Simulation summary

substrate-free ZrO2 film with a thickness of 8 cation layers, cut parallel to the (011) plane of the polar Pca21 crystal, bulk P ∥ c, 1×2 cell, 1 × [OH⁻(ads) on the +P face, H⁺(ads) on the −P face] per 76 Å² cell | r2SCAN on r2SCAN+rVV10 geometries (remark: not checked against measurements; includes the effect of the field from its faces' net charge; the bare film is only metastable) | adsorption energy ΔE_ads of H2O on the bare slab, normalized per pair of surface charges added (negative if stabilizing) -3.264 eV
unsupported 5-cation-layer Hf0.5Zr0.5O2 (101) slab cleaved from the tetragonal P42/nmc phase, indices in the a, b, c = 3.6, 3.6, 5.2 Å setting, Hf/Zr alternating plane by plane, after adsorption of 1 NH3 per side per 45 Å² cell | r2SCAN on r2SCAN+rVV10 geometries (remark: not checked against measurements; the bare film is only metastable; it may have no barrier to the lower form; only metastable) | adsorption energy per NH3 relative to the bare film (negative if favorable) -1.260 eV
substrate-free HfO2 film with a thickness of 8 cation layers, cut parallel to the (101) plane of the polar Pca21 crystal, polar axis c, 1 × (3 O replaced by 2 N) per face per 36 Å² cell, faces labeled by the as-cut polarization | LDA on r2SCAN+rVV10 geometries (remark: not checked against measurements; the film left that phase as it relaxed, and what it became depends on the search; the bare film is only metastable) | ΔE_rxn for the bare film reacting with NH3 to release H2O, per 3 O exchanged for 2 N (negative = exothermic) 4.029 eV